First-principles data

## bare Cu(111), reaction pyrrole → NC4H4* + H* (by N-H scission), 0.88 nm² cell
r2SCAN+rVV10 results
N-H distance at the transition state (a bond that the reaction breaks): 1.52 Å
lower bound on the transition state's imaginary frequency: 1276 cm-1
zero-point correction to the transition-state energy (relative to the separated reactants): -0.24 eV

## bare (110) face of molybdenum, reaction benzotriazole → C6H4N3* + H* (by N-H scission), lateral cell area: 1.12 nm²
r2SCAN+rVV10 results
N-H distance at the transition state (a bond that the reaction breaks): 1.38 Å
lower bound on the transition state's imaginary frequency: 1477 cm-1